Ta₂NbPt (#225) / DFT-PBEsol / average DOS within approximately ±0.2 eV of the Fermi level: 0.981 states/eV per atom / average electron speed at the Fermi level: 3.495 10⁵ m/s / G_Hill: 89.23 GPa / E_Hill: 237.3 GPa / elastic stiffness c11: 326.9 GPa / elastic stiffness c12: 185.3 GPa
Ga₃AlN₃Sb (#8) / DFT-PBEsol / average DOS within approximately ±0.2 eV of the Fermi level: 0.051 states/eV per atom / G_Hill: 63.13 GPa / E_Hill: 162.1 GPa / Voigt-Reuss-Hill Poisson ratio ν_VRH: 0.283 / aggregate compressional wave velocity VP: 6.028 km/s / transverse elastic wave velocity in the polycrystal: 3.313 km/s
Nb3Ru4Cu (I4/mmm), -3.6% biaxial strain in the (001) plane, other dimensions held / DFT-r2SCAN / average DOS within approximately ±0.2 eV of the Fermi level: 0.293 states/eV per atom / strain-induced change in total energy: 73.82 meV atom⁻¹ / direction-averaged in-plane stress σip (positive for tension): -23.68 GPa
CaAg₄P₂ (#65), -0.8% biaxial strain in the (001) plane / MS-B86bl / average DOS within approximately ±0.2 eV of the Fermi level: 0.246 states/eV per atom
GePb₃C₃Sn (#38) / DFT (LDA) / average DOS within approximately ±0.2 eV of the Fermi level: 0.175 states/eV per atom
Ba2P (I41/amd), on the lattice of Sr2P / DFT-HSE06 / average DOS within approximately ±0.2 eV of the Fermi level: 0.505 states/eV per atom
Sr₂FeCuO₆ (#148) / DFT-r2SCAN / average DOS within approximately ±0.2 eV of the Fermi level: 0.351 states/eV per atom / near-EF spin polarization: -71.04 % / maximum spin magnetic moment on a single atom: 2.520 μ_B
AlB₄Sb₅ (#160) / DFT (LDA) / average DOS within approximately ±0.2 eV of the Fermi level: 0.118 states/eV per atom
MgGe₅ (#189) / DFT-PBEsol / average DOS within approximately ±0.2 eV of the Fermi level: 0.435 states/eV per atom
Lu₂Rh₃Ge (#166) / DFT-HSE06 / average DOS within approximately ±0.2 eV of the Fermi level: 0.447 states/eV per atom
Ti₃Mo (#63) / DFT-PBEsol / average DOS within approximately ±0.2 eV of the Fermi level: 1.424 states/eV per atom / G_Hill: 33.90 GPa / E_Hill: 94.29 GPa / Voigt-Reuss-Hill Poisson ratio ν_VRH: 0.391 / aggregate compressional wave velocity VP: 5.503 km/s / transverse elastic wave velocity in the polycrystal: 2.329 km/s
TiV₄W (#216), +2% biaxial strain in the (001) plane / DFT-PBEsol / average DOS within approximately ±0.2 eV of the Fermi level: 1.489 states/eV per atom / strain-induced change in total energy: 7.583 meV atom⁻¹ / direction-averaged in-plane stress σip (positive for tension): 4.386 GPa
Mg2Pt4Ag2B (I4/mmm) / HISS / average DOS within approximately ±0.2 eV of the Fermi level: 0.199 states/eV per atom
ordered Sn₀.₅Si₀.₁₂₅Ge₀.₃₇₅ (#25), +6.75% shear strain between [001] and [100] / DFT (LDA) / average DOS within approximately ±0.2 eV of the Fermi level: 0.131 states/eV per atom / strain-induced change in total energy: 13.67 meV atom⁻¹ / τ_shear: 2.332 GPa
Ta4NiAl (I422), on the lattice of Zr4NiAl / r²SCAN+rVV10 / average DOS within approximately ±0.2 eV of the Fermi level: 0.912 states/eV per atom
Hf3ZrN2S2 (P3m1), on the lattice of Hf3ZrC2S2 / LAK / average DOS within approximately ±0.2 eV of the Fermi level: 0.413 states/eV per atom
NbWSSe₃ (#156), +0.8% biaxial strain in the (0001) plane / BEEF-vdW / average DOS within approximately ±0.2 eV of the Fermi level: 0.575 states/eV per atom / strain-induced change in total energy: 1.463 meV atom⁻¹ / direction-averaged in-plane stress σip (positive for tension): 1.479 GPa
MnAu5 (Cmmm) / DFT-PBEsol / average DOS within approximately ±0.2 eV of the Fermi level: 0.372 states/eV per atom / near-EF spin polarization: -25.41 % / G_Hill: 30.26 GPa / E_Hill: 85.49 GPa / maximum spin magnetic moment on a single atom: 4.114 μ_B / Voigt-Reuss-Hill Poisson ratio ν_VRH: 0.412
VCr₃B₂ (#42) / DFT-r2SCAN / average DOS within approximately ±0.2 eV of the Fermi level: 0.746 states/eV per atom
CdSnAsSb (R3m), +3% uniaxial strain along [0001] / DFT-HSE06 / average DOS within approximately ±0.2 eV of the Fermi level: 0.018 states/eV per atom / strain-induced change in total energy: 5.446 meV atom⁻¹ / uniaxial stress (tension positive): 1.762 GPa
Au₃Cu₅ (#65), at 9 GPa / rev-vdW-DF2 / average DOS within approximately ±0.2 eV of the Fermi level: 0.280 states/eV per atom
TiMo2Se6 (P3m1), -0.5% biaxial strain in the (0001) plane / DFT (LDA) / average DOS within approximately ±0.2 eV of the Fermi level: 0.172 states/eV per atom / strain-induced change in total energy: 0.626 meV atom⁻¹ / direction-averaged in-plane stress σip (positive for tension): -1.030 GPa
Cr3N (P6322), -4.5% biaxial strain in the (0001) plane, other dimensions held / DFT-r2SCAN / average DOS within approximately ±0.2 eV of the Fermi level: 0.783 states/eV per atom / strain-induced change in total energy: 97.88 meV atom⁻¹ / direction-averaged in-plane stress σip (positive for tension): -39.09 GPa
NbW (#65) / DFT (LDA) / average DOS within approximately ±0.2 eV of the Fermi level: 0.628 states/eV per atom / average electron speed at the Fermi level: 7.496 10⁵ m/s